{"compound": "a 4-layer stack of H-MoTe2 in AbA BcB CbC BaB stacking", "system": "sites lettered from the bottom, anions in capitals", "method": "HSE06 on r²SCAN+rVV10 geometries", "remark": "not checked against measurements", "theoretical energy gap [eV]": 1.33}
{"compound": "beryllium-doped wurtzite ZnO (41.7% of cation sites)", "system": "zero external stress, random alloy modelled by one Zn28Be20O48 SQS", "method": "HSE06", "remark": "this method missed its lab check", "theoretical energy gap (counting any defect levels) [eV]": 3.99}